Calculations on TaRb3O4 in I-42m with r²SCAN yield a net spin moment of 0.00 μB per atom.
With r²SCAN, we obtain for the (131) surface of YMnB in Cmcm a surface energy of 0.92 J/m2.
With r²SCAN, we obtain for Rh3SnB in P4/mbm a shear modulus of 74 GPa and a Young's modulus of 199 GPa.
With r²SCAN, we obtain for CaCu5-type Ni5La a mean energy for a set of vacant lattice sites of 1.20 eV.
Calculations on MoGaO4 in C2/m with r2SCAN+U+rVV10 yield a crystal density of 6.16 g/cm3 and a decomposition energy ΔE_d (compound minus competing phases) of 18 meV per atom.
Calculations on FeTa8 in I4/mmm with r²SCAN yield a formation enthalpy of 0.02 eV/atom.
With r²SCAN, we obtain for PdNi2Sc6 in Immm a bulk modulus of 85 GPa.
Calculations on a Ga4SiS4(210) slab in Pa-3 with r²SCAN yield a surface energy of 0.76 J/m2.